Simulation summary

r2SCAN meta-GGA gives Fe substituting for Mo (next to 6 Al and 8 Mo) in Mo4Al3 (space group I4/mmm) (1 in 20) a density of states N(E) averaged over approximately EF ± 0.4 eV of 0.529 states/eV per atom.

DFT (PBEsol) gives Nb replacing Ti in Ti6Pt7Al16 (space group Fm-3m) (on 1 of 6 sublattice sites) a density of states N(E) averaged over approximately EF ± 0.4 eV of 0.357 states/eV per atom.

DFT (PBEsol) gives YIr3B2 (space group P6/mmm) a density of states N(E) averaged over approximately EF ± 0.4 eV of 0.350 states/eV per atom, a polycrystalline shear modulus in the Voigt-Reuss-Hill approximation of 142.2 GPa, an E_Hill of 362.2 GPa, a C11 of 492.2 GPa, a C12 of 141.6 GPa and a C13 of 191.8 GPa.

MS1 predicts that Sc replacing Hf (next to 6 Au and 4 Rh) in Hf2RhAu3 (space group P4mm) (on 1 of 8 sublattice sites) has a density of states N(E) averaged over approximately EF ± 0.4 eV of 0.412 states/eV per atom.